Calculated properties

r2SCAN predicts that Cu8 Mg3 Zr1 (space group P3m1, no. 156) has a bulk modulus K of 115 GPa. r2SCAN predicts that Ga7 Pt8 Sb1 Sn8 (space group F-43m, no. 216) has a bulk modulus K of 118 GPa.